Calculated properties

1. hexagonal tantalum mononitride [#189], Na diffusing by the vacancy mechanism, Ta-substitutional, in a pair with V_Ta, rich limits at Δμ_i = 0 or zero vacancy formation energy, whichever is reached first, without other compounds: PBEsol on r2SCAN geometries (remark: the same calculation in r2SCAN missed its lab check; may not be converged with the cell's size; diffusion in real samples may be far faster) activation energy of diffusion with equilibrium vacancies (Ta-rich) 7.56 eV, activation energy of diffusion with equilibrium vacancies (N-rich) 4.87 eV
2. 2H-molybdenum diselenide, Ti at an interstitial site (Ti_i): r2SCAN+rVV10 (remark: the spin is unsure; a lower state may be missing) unpaired electrons (charge +2) 2, unpaired electrons (charge +1) 3, local moment on the Ti atom (charge +2, in its PAW sphere) 1.46 μB, local moment on the Ti atom (charge +1, in its PAW sphere) 1.71 μB
3. amorphous In-Zn mixed oxide with a molar In-to-Zn ratio of 2:1, O atom (bonded to 2 In and 2 Zn; 2.81 Å from the defect) at an O vacancy holding one H (charge -1; as H on metal; the missing O was bonded to 2 In and 2 Zn; nearest metals Zn at 2.1 Å, Zn at 2.2 Å, In at 2.5 Å, In at 2.5 Å and In at 3.2 Å): r²SCAN (remark: such values missed their lab check; a learned potential made the glass; the structure isn't a minimum in HSE06; it may ionize in a larger cell; metals trap two of the electrons, and in HSE06 such forms are almost never as stable as charge +1; includes a lasting rearrangement of the glass) quadrupole coupling C_Q of ¹⁷O 1.43 MHz, field-gradient asymmetry η 0.18
4. monoclinic hafnia, vacancy–S defect pair (VO–SO), O sites: CN = 3 to Hf, d_avg = 2.08 Å, and CN = 3 to Hf, d_avg = 2.08 Å, M = 0 μB (q = 0), 1 μB (q = -1), metastable at q = 0: r²SCAN (remark: one charge is never the lowest (negative U); such energies were too low in their lab check) vertical photoionization energy (electron release from charge -1) 0.88 eV
5. In/TiC(100) (single adatom, bare surface): transition-state theory on RPBE with r2SCAN+rVV10's prefactor (remark: the same calculation in r2SCAN+rVV10 missed its lab check on barriers) rate per path of hopping in the easiest direction (25 °C) 2e+09 s⁻¹, rate per path of hopping in the easiest direction (100 °C) 6.4e+09 s⁻¹, rate per path of hopping in the easiest direction (250 °C) 2.4e+10 s⁻¹
6. zinc-blende BP [F-43m], Cu on B's site, charge -2: r2SCAN + T-matrix (remark: not checked against measurements) lowest resonant phonon-scattering frequency (sharp or broad, from the scattering phase shifts) 4.8 THz
7. cubic AlOs [#221], free-standing 0.81 nm diameter [111] nanowire, Al10Os10 per period, 20 atoms in total: PBEsol on rescaled r2SCAN geometries (remark: partly reconstructed from the ideal cut; functionals differ widely on its moments) largest atomic magnetic moment 0.19 μB, lowest atomic magnetic moment (negative if opposed to the largest) -0.02 μB, net sum of the atomic magnetic moments (per 20-atom cell) 0.30 μB
8. bare (110)-oriented NiAl surface, ordered monolayer of the carboxylic acid C7H5F9O2 (R-COOH → RCOO* + ½ H2, R = 1H,1H,2H,2H-perfluorohexyl), 3.46 molecules per square nanometre, with 2 in the computational cell: BEEF-vdW on rev-vdW-DF2 geometries (remark: this kind of calculation missed its lab check; such changes were mostly too negative) change in work function on coating -0.08 eV